DFT (LDA) predicts that InPO2 [R-3m] has an average DOS within approximately ±0.2 eV of the Fermi level of 0.182 states/eV per atom and a mean carrier speed at the Fermi energy of 9.012 10⁵ m/s.
TPSS predicts that Nb4InGeN2 [P-6m2] has an average DOS within approximately ±0.2 eV of the Fermi level of 0.472 states/eV per atom.
DFT-PBEsol predicts that Mo2NiGa [F-43m] (cell parameters taken from Fe2NiGa) has an average DOS within approximately ±0.2 eV of the Fermi level of 0.957 states/eV per atom, a mean carrier speed at the Fermi energy of 2.680 10⁵ m/s and a highest spin moment of any atom of 0.000 μ_B.
DFT-PBEsol predicts that Sc4N2SbTe [P-6m2] has an average DOS within approximately ±0.2 eV of the Fermi level of 0.592 states/eV per atom, a G_VRH of 67.45 GPa, a VRH Young's modulus of 170.2 GPa, a C11 of 197.8 GPa, a C12 of 78.96 GPa and a C13 of 73.64 GPa.
SG4 gives Sc2ZrGa [P4/mmm] an average DOS within approximately ±0.2 eV of the Fermi level of 0.949 states/eV per atom, a mean carrier speed at the Fermi energy of 2.786 10⁵ m/s, an intraband plasma frequency ωp (isotropic average) of 3.808 eV, an intraband plasma energy for polarisation parallel to the basal plane of 4.193 eV, a directionally averaged resistivity–mean free path product of 12.39 10⁻¹⁶ Ω m² and a resistivity–mean free path product in the basal plane of 10.49 10⁻¹⁶ Ω m².
optB86b-vdW predicts that Ti3C2 [C2/m] has an average DOS within approximately ±0.2 eV of the Fermi level of 0.434 states/eV per atom.
DFT (r2SCAN) predicts that RuRh4Al5 [P4/m] has an average DOS within approximately ±0.2 eV of the Fermi level of 0.148 states/eV per atom.
r²SCAN+SOC gives Cu6InSn [P-6m2] (cell parameters taken from Ni6InSn) an average DOS within approximately ±0.2 eV of the Fermi level of 0.272 states/eV per atom.
hybrid DFT (HSE06) gives ZrCuAuZn [F-43m] an average DOS within approximately ±0.2 eV of the Fermi level of 0.268 states/eV per atom and a mean carrier speed at the Fermi energy of 6.084 10⁵ m/s.
DFT-PBEsol predicts that beta-Sn [I41/amd] (-3.6% uniaxial strain along [100]) has an average DOS within approximately ±0.2 eV of the Fermi level of 0.468 states/eV per atom, a mean carrier speed at the Fermi energy of 12.97 10⁵ m/s, an intraband plasma frequency ωp (isotropic average) of 9.408 eV, a directionally averaged resistivity–mean free path product of 7.984 10⁻¹⁶ Ω m² and a longitudinal stress in uniaxial tension (+) or compression (−) of -0.458 GPa.
r²SCAN+SOC gives TiIr2In [I4/mmm] an average DOS within approximately ±0.2 eV of the Fermi level of 0.283 states/eV per atom and a mean carrier speed at the Fermi energy of 6.932 10⁵ m/s.
AM05 gives Zr2Pt3Al [R-3m] an average DOS within approximately ±0.2 eV of the Fermi level of 1.071 states/eV per atom.